First-principles data

crystal & functional & remark & result \\
\hline
YOF(0001)/ZnO(0001)A interface & r²SCAN+rVV10 & - & work of separation 1.20 J m-2; shortest nearest-neighbor distance across the interface 1.89 Å; interfacial dipole energy 0.104 eV \\
Bi$_2$Se$_3$(0001)/Sr$_4$As$_2$O(001) interface & r²SCAN+rVV10 & - & work of separation 0.545 J m-2; shortest nearest-neighbor distance across the interface 3.20 Å; interfacial dipole energy 1.10 eV \\
MgAu(110)/ZnTe(110) interface & r²SCAN+rVV10 & this method failed a lab check: work of separation & work of separation 0.670 J m-2 \\
BaAgSb(11$\bar{2}$0)/rhombohedral Al$_2$O$_3$(0001) interface, fit 2 & r²SCAN+rVV10 & - & work of separation 1.11 J m-2; shortest nearest-neighbor distance across the interface 2.61 Å; interfacial dipole energy -0.154 eV \\
FePt(001)/InGaSb$_2$(001) [zincblende (100)] interface & r²SCAN+rVV10 & this method failed a lab check: work of separation & work of separation 2.30 J m-2 \\
P-3m1 ZrTe2(0001) on P63mc GaN(10-10) & r²SCAN+rVV10 & this method failed a lab check: work of separation & work of separation 0.450 J m-2 \\
F-43m CdS(100) on C2/c NdB3O6(10-1) & r²SCAN+rVV10 & - & work of separation 0.619 J m-2; shortest nearest-neighbor distance across the interface 2.48 Å; interfacial dipole energy 0.733 eV \\
ScTaO$_4$(110)/AlInAs$_2$(100) [zincblende (110)] interface, fit 2 & r²SCAN+rVV10 & - & work of separation 0.806 J m-2; shortest nearest-neighbor distance across the interface 1.76 Å; interfacial dipole energy -0.984 eV \\
I4/mmm NbPd3(112) on P-6m2 WC(10-10), fit 3 & r²SCAN+rVV10 & - & work of separation 4.46 J m-2; shortest nearest-neighbor distance across the interface 2.02 Å; ΔΦ (NbPd$_3$ relative to WC) -0.572 eV \\
LuMg(110)/Sr$_3$GeO(100) interface & r²SCAN+rVV10 & this method failed a lab check: work of separation & work of separation 0.933 J m-2 \\
BAs(111)B/Si(111) interface, fit 3 & r²SCAN+rVV10 & - & work of separation 2.31 J m-2; shortest nearest-neighbor distance across the interface 1.97 Å; interfacial dipole energy 0.0764 eV \\
monoclinic HfZrO$_4$(10$\bar{2}$) [ferroelectric hafnia (210)]/Ta$_2$O$_5$(100) interface & r²SCAN+rVV10 & - & work of separation 2.10 J m-2; shortest nearest-neighbor distance across the interface 1.99 Å; interfacial dipole energy -1.72 eV \\
NiSi(011)/NbTe$_4$(100) interface & r²SCAN+rVV10 & - & work of separation 0.913 J m-2; shortest nearest-neighbor distance across the interface 2.48 Å; ΔΦ (NiSi relative to NbTe$_4$) -0.0624 eV \\
Cu(110)/Sr$_3$SiO$_5$(101) interface, fit 2 & r²SCAN+rVV10 & this method failed a lab check: work of separation & work of separation 1.19 J m-2 \\
Pm-3m ScAl3(111) on Pm-3m SmRh(111) & r²SCAN+rVV10 & - & work of separation 2.98 J m-2; shortest nearest-neighbor distance across the interface 2.47 Å; ΔΦ (ScAl$_3$ relative to SmRh) 0.604 eV \\
trigonal La$_2$O$_3$(0001)/cubic ZnS(111)A interface & r²SCAN+rVV10 & - & work of separation 1.08 J m-2; shortest nearest-neighbor distance across the interface 2.07 Å; interfacial dipole energy -0.987 eV \\
NbIr$_3$(110)/V$_3$Si(110) interface & r²SCAN+rVV10 & - & work of separation 7.06 J m-2; shortest nearest-neighbor distance across the interface 2.40 Å; ΔΦ (NbIr$_3$ relative to V$_3$Si) 0.807 eV \\
Cmcm HfTe5(021) on Fm-3m Cu(100), fit 2 & r²SCAN+rVV10 & - & work of separation 1.26 J m-2; shortest nearest-neighbor distance across the interface 2.51 Å; ΔΦ (HfTe$_5$ relative to Cu) 0.0299 eV \\
Ia-3 AgSbF6(110) on Fd-3m Si(100), fit 2 & r²SCAN+rVV10 & - & work of separation 1.57 J m-2; shortest nearest-neighbor distance across the interface 1.60 Å; interfacial dipole energy 1.89 eV \\
Ru$_4$Si$_3$(001)/Au(111) interface & r²SCAN+rVV10 & - & work of separation 2.80 J m-2; shortest nearest-neighbor distance across the interface 2.48 Å; ΔΦ (Ru$_4$Si$_3$ relative to Au) -0.689 eV \\
SiO$_2$(001) [I$\bar{4}$2d]/RuSi(100) interface & r²SCAN+rVV10 & - & work of separation 2.63 J m-2; shortest nearest-neighbor distance across the interface 1.70 Å; interfacial dipole energy 3.52 eV \\
P63mc InN(10-10) on Fm-3m TmN(100) & r²SCAN+rVV10 & - & work of separation 1.57 J m-2; shortest nearest-neighbor distance across the interface 2.32 Å; interfacial dipole energy 1.36 eV \\
Rb$_2$HgO$_2$(001)/tetragonal BaTiO$_3$(100) interface & r²SCAN+rVV10 & - & work of separation 1.63 J m-2; shortest nearest-neighbor distance across the interface 2.13 Å; interfacial dipole energy -4.87 eV \\
ZrGe$_2$(010)/InS(010) interface & r²SCAN+rVV10 & this method failed a lab check: work of separation & work of separation 2.11 J m-2 \\
Ba$_3$P$_2$O$_8$(0001)/Bi$_2$Te$_2$Se(0001) interface & r²SCAN+rVV10 & - & work of separation 0.240 J m-2; shortest nearest-neighbor distance across the interface 3.50 Å; interfacial dipole energy -0.453 eV \\
SnO(001)/cubic BN(100) interface, fit 2 & r²SCAN+rVV10 & - & work of separation 1.88 J m-2; shortest nearest-neighbor distance across the interface 2.32 Å; interfacial dipole energy -2.44 eV \\
BaGeO$_3$(001)/AlGaAs$_2$(001) [zincblende (100)] interface & r²SCAN+rVV10 & - & work of separation 0.820 J m-2; shortest nearest-neighbor distance across the interface 1.92 Å; interfacial dipole energy -2.22 eV \\
F-43m ZnTe(100) on Fm-3m KF(100) & r²SCAN+rVV10 & - & work of separation 0.385 J m-2; shortest nearest-neighbor distance across the interface 2.02 Å; interfacial dipole energy 2.81 eV \\
Al(100)/GaO$_2$H(100) interface & r²SCAN+rVV10 & this method failed a lab check: work of separation & work of separation 1.01 J m-2 \\
HfMo$_2$(111)/AlTi$_4$N$_3$(0001) interface & r²SCAN+rVV10 & - & work of separation 5.84 J m-2; shortest nearest-neighbor distance across the interface 2.79 Å; ΔΦ (HfMo$_2$ relative to AlTi$_4$N$_3$) 0.0681 eV \\
β-gallia-structured Ga$_2$O$_3$(100)–Os(0001) interface & r²SCAN+rVV10 & this method failed a lab check: a work of adhesion's change between two substrates & work of separation 1.14 J m-2; W$_{ad}$ (capped at 2γ_metal) 1.14 J m-2; Young's contact angle 133 deg \\
In(110)/Sr$_3$SnO(110) interface, fit 3 & r²SCAN+rVV10 & - & work of separation 1.24 J m-2; shortest nearest-neighbor distance across the interface 2.55 Å; ΔΦ (In relative to Sr$_3$SnO) 2.20 eV \\